Computed values

With r2SCAN, we obtain for Ba2BiTaO6 (C2/m) a volume of 15.8 Å^3/atom.
Calculations on tetragonal TiSiC2 (P-4m2) with evGW0@r2SCAN yield a theoretical band gap of 0.97 eV.
Calculations on hexagonal SnAs (P6_3/mmc) with PBEsol yield a theoretical band gap of 0.00 eV.
Calculations on La2PtSn3 (Imm2) with HSE06 yield a mean density of states in a window of roughly ±0.2 eV centred on E_F of 0.430 states/eV per atom.
With r2SCAN, we obtain for trigonal BiMgBaH (P3m1) an effective mass of electrons of 0.25 m0.
With PBEsol, we obtain for orthorhombic PdSbAs (Pmn2_1) a mean density of states in a window of roughly ±0.2 eV centred on E_F of 0.410 states/eV per atom.
Calculations on MgLiVO4 (Cmcm) (at 2.5 GPa) with PET-OMAD-S+D3(BJ) (machine-learned potential) yield a lowest q = 0 optical phonon frequency ν_opt (minus sign if imaginary) of 103.8 1/cm.
Calculations on rhombohedral MgSe (R3m) (under uniaxial strain of +3% in the [1-100] direction) with LDA yield a theoretical minimum direct band gap of 2.300 eV. When unstrained MgSe (zincblende, F-43m) is measured, the band gap is 4.0 eV.
Calculations on tetragonal NiCaSiGe2 (I4mm) with HSE06 (remark: doubtful: it includes the strain energy of another functional's geometry) yield an E_f of -0.42 eV per atom.
With HSE06, we obtain for trigonal Tl2O (P-3m1) (at the lattice parameters of Cs2O) a theoretical minimum direct band gap of 1.031 eV.
With PBEsol, we obtain for tetragonal MnSiAl (P4_2/mmc) a mean density of states in a window of roughly ±0.2 eV centred on E_F of 0.504 states/eV per atom, a spin polarization ratio near the Fermi energy of -1.60 %, an arithmetic mean of the Voigt and Reuss shear moduli of 85.16 GPa, a Young's modulus (Voigt–Reuss–Hill average) of 214.0 GPa, an elastic tensor component C11 of 303.0 GPa and an elastic tensor component C12 of 15.07 GPa.
Calculations on monoclinic GaTlSSe (C2/m) with rVV10 yield a lowest q = 0 optical phonon frequency ν_opt (minus sign if imaginary) of 30.06 1/cm.
Calculations on orthorhombic InSc3O (Pmmm) with r2SCAN yield an electron-phonon resistivity at 300 K of 29.8 μΩ cm.
Calculations on tetragonal Al2PtNb (P4/mmm) with PBEsol yield a lowest q = 0 optical phonon frequency ν_opt (minus sign if imaginary) of 89.33 1/cm.
Calculations on YGaN2 (P-4m2) (-0.5% uniaxial strain along [100]) with LDA yield a strain-induced change in total energy of 0.202 meV/atom and a uniaxial stress (tension positive) of -0.754 GPa.
With PET-MAD-S 1.6 (machine-learned potential), we obtain for orthorhombic ordered W0.5Mo1.5Nb (Amm2) a volume of 16.5 Å^3/atom.
Calculations on Ga5BN6 (P3m1) with AM05 yield a mean electronic dielectric constant ε_∞ of 5.695, a long-wavelength index of refraction (isotropic average) of 2.386 and a signed birefringence (n_ε − n_ω) of -0.018.
With PBEsol, we obtain for cubic AuCaSrAs (F-43m) (at the lattice parameters of SrCaAuSb) a theoretical band gap of 0.40 eV.
With r2SCAN+rVV10, we obtain for orthorhombic NiMnCo2B2 (Fmm2) ([001], [100] shear strain component = +2.25%) a theoretical band gap of 0.00 eV.
Calculations on monoclinic GaNa4Cl5 (C2/m) with PBEsol yield a volume of 22.9 Å^3/atom.
With r2SCAN, we obtain for ScGaAl2N4 (P-42m) a direction-averaged hole mass m_h (harmonic mean) of 2.269 m0.
Calculations on monoclinic Ag2Au3PtPd4La2 (Pm) with HSE06 yield a volume of 19.3 Å^3/atom.
Calculations on orthorhombic In2SiSTe2 (Fmm2) with PBEsol (remark: doubtful) yield a volume of 27.0 Å^3/atom.
With PBEsol, we obtain for L12 Rh3Ta a lowest q = 0 optical phonon frequency ν_opt (minus sign if imaginary) of 130.7 1/cm.